According to RPBE, Cu₁₅Sb₄BTe₂₀ (I4̄, tetragonal) (slab: large) has a RPBE E_ad(H₂O) of -0.07 eV. At the RPBE level, a (011̄2) slab of NiRhO₃ (R3c, rhombohedral) (slab: large) shows a RPBE E_ad(H₂O) of -0.75 eV, a RPBE E_ad(NH₃) of -1.21 eV and a H₂O adsorption energy minus NH₃ adsorption energy using the RPBE functional of 0.46 eV. At the RPBE level, a (0 1 1) slab of Cu₆PtO₈ (Immm, orthorhombic) (slab: large) (remark: relaxed again to a volume 9% larger than its try's) shows a RPBE E_ad(H₂O) of -0.63 eV, a RPBE E_ad(NH₃) of -0.97 eV and a H₂O adsorption energy minus NH₃ adsorption energy using the RPBE functional of 0.34 eV. According to RPBE, a (1 1 0) slab of IrCuB (Fdd2, orthorhombic) (slab: large) has a RPBE E_ad(H₂O) of -0.53 eV, a RPBE E_ad(NH₃) of -0.89 eV and a H₂O adsorption energy minus NH₃ adsorption energy using the RPBE functional of 0.37 eV. At the RPBE level, a (0 0 1) slab of Ni₂Pt (Amm2, orthorhombic) (slab: large) shows a RPBE E_ad(H₂O) of -0.06 eV, a RPBE E_ad(NH₃) of -0.63 eV and a H₂O adsorption energy minus NH₃ adsorption energy using the RPBE functional of 0.57 eV. At the RPBE level, a (101̄1) slab of Cu₁₅O₈ (R3̄m, rhombohedral) (slab: large) (remark: relaxed again to a volume 10% larger than its try's) shows a RPBE E_ad(H₂O) of -0.10 eV, a RPBE E_ad(NH₃) of -0.62 eV and a H₂O adsorption energy minus NH₃ adsorption energy using the RPBE functional of 0.52 eV. At the RPBE level, a (1 0 0) slab of Zn₂PtRu₃O₁₂ (Cmmm, orthorhombic) (slab: large) shows a RPBE E_ad(H₂O) of -0.50 eV, a RPBE E_ad(NH₃) of -1.29 eV and a H₂O adsorption energy minus NH₃ adsorption energy using the RPBE functional of 0.79 eV. At the RPBE level, a (0 1 1) slab of Ni₂₆Pt₅AuGe₂₉Si₂B (Pm, monoclinic) (slab: large) shows a RPBE E_ad(H₂O) of -0.09 eV, a RPBE E_ad(NH₃) of -0.80 eV and a H₂O adsorption energy minus NH₃ adsorption energy using the RPBE functional of 0.71 eV.